DFT (r2SCAN) gives RbF₂ (I4/mmm) (remark: doubtful: the average over energy may be far from the value at the Fermi level itself, and can even change the other way) a density of states within about 0.4 eV of the Fermi energy of 0.867 states/eV per atom.
DFT (r2SCAN) predicts that a Zn_{V} center in MgVO₃ (Cmcm) (25% Zn) has a calculated largest eigenvalue gap in the neighborhood of the Fermi level of 1.417 eV and a calculated highest occupied to lowest unoccupied eigenvalue gap of 0.484 eV.
optPBE-vdW gives Cu substituting for Mg in MgHgO2 (R-3m) (1 in 13) a net spin magnetic moment per cell of 0.999 μ_B and a largest atomic spin magnetic moment of 0.610 μ_B.
HISS predicts that LiNbO₂ (P6₃/mmc) has a calculated largest eigenvalue gap in the neighborhood of the Fermi level of 3.120 eV and a calculated highest occupied to lowest unoccupied eigenvalue gap of 2.748 eV.
GW (G0W0@r2SCAN) gives a neutral Oᵢ center in YAlGe₂O₇ (C2) (33-atom cell) a calculated largest eigenvalue gap in the neighborhood of the Fermi level of 5.541 eV and a calculated highest occupied to lowest unoccupied eigenvalue gap of 5.541 eV.
DFT (r2SCAN) gives GaAl4P2As3 (R3m) a length of lattice vector a of 3.956 Å and a unit-cell edge length c of 48.44 Å.
DFT (PBEsol) gives the (101̄0) facet of Fe₅Si (P3̄m1) (13.6 Å film) an E_vac − E_F of 4.35 eV.
r2SCAN+D4 gives AlSiO₃ (P3̄1m) a mean atomic volume of 10.7 Å³ per atom.
EAM (force field) predicts that FePtPdNi (I-4m2) has a Voigt–Reuss–Hill shear modulus of 50.11 GPa, a VRH Young's modulus of 138.5 GPa, a second-order elastic constant C11 of 258.7 GPa, a second-order elastic constant C12 of 164.5 GPa, a second-order elastic constant C13 of 184.9 GPa and a second-order elastic constant C33 of 196.6 GPa.
MACE-MPA-0 (machine-learned potential) predicts that the (001) facet of Ta₂TiO₆ (P4₂/mnm) (4.4 Å film) has a γ_surf of 1.67 J m⁻².
DFT (r2SCAN) gives Au substituting for Hg (site 1 of 3) in BeHg5Te6 (Cm) (1 in 15) a substitutional energy of 0.68 eV.
r2SCAN+SOC predicts that Cu₃Au₂Sn (C2) has a ΔH_f of 0.01 eV atom⁻¹.
DFT (PBEsol) gives MgRuAs (P4/nmm) a density of states within about 0.4 eV of the Fermi energy of 0.490 states/eV per atom.
DFT (r2SCAN) predicts that the (110) facet of Y₄ZnAl₃ (P4/mmm) (10.0 Å film) has a mean nearest-neighbour distance of 3.060 Å, a height difference between the highest and lowest nuclei in the film of 7.959 Å and a shortest interatomic distance d_min of 3.008 Å.
HISS predicts that the (100) facet of Fr₅AuBr₄ (I4/mmm) (10.3 Å film) has an electron affinity of 1.54 eV.
DFT (r2SCAN) predicts that a neutral v_{Ge} center (5-fold site) in La₂Zn₄SnGe₃ (P4̄m2) (30-atom cell, from the pure elements) has an E_f of 0.09 eV.